Calculated properties

Compound & Space group & System & Functional & Result \\
\hline
Ni2Fe3 & #123 & - & SevenNet-l3i5 (machine-learned potential) & atomic volume 11 Å^3/atom \\
AlMnBO4 & #37 & - & PBE+U & atomic volume 12 Å^3/atom \\
GaIn2Sb3 & #44 & uniaxial [010] strain of +1.6% & DFT (PBEsol) & a 4.500 Å; unit-cell parameter b 13.72 Å; unit-cell edge length c 6.316 Å; ρ_calc 5.660 g cm⁻³; ⟨dNN⟩ 2.711 Å; smallest first-neighbour distance of antimony 2.660 Å \\
Pb2SiC & Cm & - & DFT (PBEsol) & electronic DOS in a window of about ±0.2 eV centered on the Fermi energy 0.368 states/eV per atom \\